Crystal	Method	Remark	Result
Σ13(320) boundary in rhodium with sulfur occupying interstice 1 and with silicon and phosphorus replacing the host atoms at the loose and tight sites respectively	HSE06 (our DFT code, on a learned potential's structure, coarse mesh)	-	mean segregation energy ΔE_seg per point defect -1.08 eV; grain boundary energy per unit area -0.31 J m-2
Sn-for-Si substitution in layer 1 of a-Ti0.50Si0.50/Si interface sample 7 (site 1, NN: 3 Ti + 3 Si)	r2SCAN (VASP, relaxed, k points: 4, spin orbit: False)	-	segregation energy with respect to a bulk site -0.05 eV; change in electron barrier height (ΔΦB,n) -0.058 eV; extra volume due to the impurity atom 9.87 Å3
B for Si in plane 1 (site 1, with 1 Ti, 1 Ge and 3 Si as neighbours) at a contact of amorphous Ti0.50(Si,Ge)0.50 on Si0.5Ge0.5, sample 18	a tunnelling model on HSE06 + SOC	-	common logarithm of the specific contact resistance ρc in Ω·cm² -9.00
atomic oxygen on a +2% strained Y(0001) surface	RPA (VASP)	-	Ead of O at 1/4 ML coverage -6.65 eV
reaction in which SiCl(OH) inserts into the bond between H3Si and SiH3	CCSD(T) (PySCF, basis: cc-pV(T+d)Z)	-	energy of the insertion transition state relative to the free reactants 110.10 kJ/mol
O_ads on Ni(111) covered with one monolayer of Co (strain = -2%)	the mean of r2SCAN and BEEF-vdW	-	Ead of O at 1/4 ML coverage -2.49 eV; ΔE_ads(O, 1/4 → 1/2 ML) -1.45 eV; differential O adsorption energy from 1/2 to 1 ML -0.63 eV; energy of interchanging the first and second layers of the O-covered surface 0.079 eV/atom
P jump along Si⁰–Si³⁺–O at Si(001)/SiO2 with interface roughness (entry 2, d_Si–Si = 2.27 Å, θ_Si–O–Si = 124°)	HSE06 (VASP, on relaxed structures, arrangements: 3, force limit: 0.04)	-	energy of formation relative to the atom in the silicon crystal 2.55 eV
a Σ17(530) grain boundary in Cu with O in hole 1	HSE06 (VASP, on a learned potential's structure, coarse mesh)	-	mean segregation energy ΔE_seg per point defect -1.25 eV
O jump via Si(IV)–O–Si(IV) in a-SiO2 model C (across no. 14, θ(Si–O–Si) = 127°)	r2SCAN (VASP, relaxed, arrangements: 3, test path: True)	-	migration energy barrier 1.11 eV
P-for-Si substitution in layer 2 of a-Ti0.33Si0.67/Si interface sample 2 (site 4, NN: 1 Ti + 4 Si)	r2SCAN (VASP, relaxed, cells: 2)	-	segregation energy with respect to a bulk site -0.44 eV; change in electron barrier height (ΔΦB,n) -0.217 eV; extra volume due to the impurity atom -2.42 Å3
oxygen adsorbed on Lu(0001)	the mean of r2SCAN and BEEF-vdW	may be unconverged	adsorbate-induced work function change at 1/4 ML 0.12 eV
Sb-doped a-Ti0.50Si0.50/Si contact (wide-cell sample 1, dopant on Si site 8 in plane 5, with 4 Si neighbors)	HSE06 + SOC	-	segregation energy with respect to a bulk site -0.42 eV; change in electron barrier height (ΔΦB,n) -0.400 eV
O/Os(0001) after exposure to 3 L of O2 at 200 K	kinetic Monte Carlo on BEEF-vdW (VASP)	-	O adatom coverage 0.61 ML
a Σ9(114) grain boundary in Co, second form, with C in hole 1 and C in hole 3	r2SCAN (our DFT code, mesh ang: 32)	-	mean segregation energy ΔE_seg per point defect -0.8 eV; grain boundary energy per unit area 0.21 J m-2
molecular F2(HO)Si-OCF3	MP2 (Psi4, basis: jun-cc-pV(Q+d)Z)	-	bond energy E(Si–O) 6.241 eV
the insertion of AlH into H3SiH2Si-NH2	CCSD(T) at the basis limit	-	prereactive complex binding energy 49.16 kJ/mol; energy of the insertion transition state relative to the free reactants 8.22 kJ/mol; overall reaction energy -183.54 kJ/mol
Σ13(320) boundary of Rh with N segregated to the compact substitutional site	LDA (CP2K, on a learned potential's structure)	-	grain boundary specific resistivity 0.72 fΩ m²
Ga hopping along O-Si⁴⁺-O at a Si(110)/SiO2 interface, model E (around 18: Si-O-Si 146° and 124°) with charge +1	r2SCAN (VASP, on a learned potential's structure, spin orbit: False)	-	formation energy (references: atom in bulk crystalline Si, host with the same charge) 2.78 eV
(10-11) grain boundary in ruthenium with carbon replacing the host atom at the more open site	r2SCAN (CP2K, on a learned potential's structure, mesh ang: 28, transmission mesh ang: 130)	-	grain boundary specific resistivity 0.85 fΩ m²
2-fold supercell of the Σ5(310) copper grain boundary with one atom removed from the most open site	LDA (SIESTA, on a learned potential's structure, basis: double-ζ polarised, mesh ang: 28, transmission mesh ang: 130)	-	grain boundary specific resistivity 0.253 fΩ m²
atomic oxygen on a +5% strained Ag(111) surface	the mean of r2SCAN and BEEF-vdW	-	Ead of O at 1/4 ML coverage -0.64 eV; ΔE_ads(O, 1/4 → 1/2 ML) 0.3 eV; differential O adsorption energy from 1/2 to 1 ML 1.41 eV; adsorbate-induced work function change at 1/4 ML 1.07 eV; perpendicular O vibrational frequency at 1/4 ML 299 cm-1; energy of interchanging the first and second layers of the O-covered surface 0.00 eV/atom
sample 1 of the Si/amorphous Co0.50Si0.50 junction with Si replaced by P at site 2 of the film (neighbour shell of 4 Co and 2 Si)	HSE06 (our DFT code, unrelaxed, k points: 2)	-	segregation energy with respect to a bulk site -0.14 eV; change in electron barrier height (ΔΦB,n) -0.05 eV
Σ13(320) Mo GB (variant 2) with C_i in cavity 1 plus C_i in cavity 2	r2SCAN (our DFT code, on a learned potential's structure, grain ang: 15, mesh ang: 32, relaxed ang: 10)	-	mean segregation energy ΔE_seg per point defect -2.28 eV
Σ5(310) GB in W with interstitial C at site 1	r2SCAN (VASP, on a learned potential's structure, cutoff ev: 450, mesh ang: 32, semicore: True)	-	mean segregation energy ΔE_seg per point defect -2.76 eV; grain boundary energy per unit area -0.39 J m-2
reaction in which BF inserts into the bond between H3Si and NH2	ωB97M-V (PySCF, def2-TZVPD, basis: def2-QZVPPD)	-	energy of the insertion transition state relative to the free reactants 26.10 kJ/mol
oxygen on a monolayer of Os on Au on Os(0001) at +4% strain	the mean of r2SCAN and BEEF-vdW	-	Ead of O at 1/4 ML coverage -3.41 eV; adsorbate-induced work function change at 1/4 ML -0.20 eV; energy of interchanging the first and second layers of the O-covered surface -0.24 eV/atom
atomic oxygen on a +2% strained Re(0001) surface	the mean of r2SCAN and BEEF-vdW	-	Ead of O at 1/4 ML coverage -3.70 eV; adsorbate-induced work function change at 1/4 ML 0.09 eV; energy of interchanging the first and second layers of the O-covered surface 0.00 eV/atom
a Σ5(310) grain boundary in Mo with O in hole 3	PET-MAD (a learned potential)	-	mean segregation energy ΔE_seg per point defect -2.42 eV; grain boundary energy per unit area -0.82 J m-2; GB expansion eGB 0.571 angstrom
selenium impurity occupying silicon site 1 in plane 2, surrounded by 4 Si, at an amorphous Ti0.50Si0.50 contact on silicon (sample 19)	a tunnelling model on HSE06 + SOC	-	common logarithm of the specific contact resistance ρc in Ω·cm² -9.27
O–Si(IV)–O jump of beryllium around site 80 in model B of amorphous SiO2 (∠Si–O–Si = 134° and 145°)	HSE06 hybrid DFT	-	energy of formation relative to the atom in the silicon crystal 0.35 eV
interfacial B diffusing along the Se-Si(IV)-O pathway at SiO2/Si(001) with one O replaced by Se (model B, around site no. 27, θ(Si-O-Si) = 153° and 144°)	HSE06 (VASP, on relaxed structures, fock grid: Normal, hybrid on mesh: True, spin orbit: False)	-	hop reaction energy (EFS − EIS) 1.36 eV
interfacial S diffusion step in Si(001)/SiO2 (model B, entry 55, path Si⁰→Si²⁺→O, r(Si-Si) = 2.36 Å, θ(Si-O-Si) = 153°, strain = -1.5%)	HSE06 (VASP, on a learned potential's structure, mesh: 2)	-	migration energy barrier 3.26 eV